DFT results

the reaction CO2* → CO* + O* on Mo(110) precovered with 7.1 CO per nm², 1.12 nm² cell; rev-vdW-DF2 (remark: this method missed its lab check on clean surfaces' barriers; any barrier to entering the layer is left out; no saddle, as the path falls straight to the products); apparent activation energy along the proposed path, relative to the reactant in the gas phase -0.87 eV